{"formula": "ordered Sc₀.₇₅Ga₀.₂₅N", "sg": "Pmmm, No. 47", "case": "+0.8% (010) biaxial strain", "xc": "PBEsol0", "computed band gap [eV]": 2.2}
{"formula": "Rb₂LiIrI₆", "sg": "P3̄m1, No. 164", "xc": "r2SCAN", "volume [Å³/atom]": 39}
{"formula": "TaNbAsN", "sg": "Pc", "xc": "PET-OMAD-S (machine-learned potential)", "bulk modulus [GPa]": 140}
{"formula": "ordered Hf₀.₅Zr₀.₅O₂", "sg": "I4̄m2, No. 119", "case": "under 2.5 GPa", "xc": "r2SCAN", "change in volume [%]": -1.267}
{"formula": "MgTiCu2", "sg": "Fm-3m", "xc": "HSE06", "volume [Å³/atom]": 15}
{"formula": "ordered Ga₀.₇₅Al₀.₂₅As₀.₂₅Sb₀.₇₅", "sg": "P3m1, No. 156", "xc": "HSE06", "lowest optical phonon at the zone centre (negative if imaginary) [cm⁻¹]": 40.89}
{"formula": "Ba₂Au₄ZnGaIn₂", "sg": "C222, No. 21", "case": "+1% (001) biaxial strain", "xc": "r2SCAN", "density of states within about 0.2 eV of the Fermi level [states/eV per atom]": 0.524, "energy relative to the unstrained cell [meV/atom]": 0.708, "mean in-plane stress, positive in tension [GPa]": 0.332}
{"formula": "rock-salt MgSe", "sg": "Fm-3m", "case": "+3.6% shear strain between [110] and [001]", "xc": "evGW@r2SCAN", "computed smallest direct gap [eV]": 4.296, "expt.": "unstrained MgSe (zinc blende, F-43m): band gap 4.05 eV (300 K)"}
{"formula": "magnesium scandium selenide", "sg": "R3̄m, No. 166", "xc": "rVV10", "volume [Å³/atom]": 28}
{"formula": "Ca₂Cu", "sg": "I4/mmm, No. 139", "xc": "TM", "volume [Å³/atom]": 27}
{"formula": "LaBrI₂", "sg": "Cmcm, No. 63", "case": "-3% (010) biaxial strain", "xc": "HSE06+D3", "remark": "without LO-TO splitting", "highest zone-center phonon frequency [cm-1]": 175}
{"formula": "cesium hexafluorobromate", "sg": "R3̄m, No. 166", "xc": "PBEsol", "remark": "doubtful: two programs disagree under PBEsol", "lowest optical phonon at the zone centre (negative if imaginary) [cm⁻¹]": 26.93}